Computed values

CoNiCuAl3 in No. 38 by LDA => volume 12 Å³/atom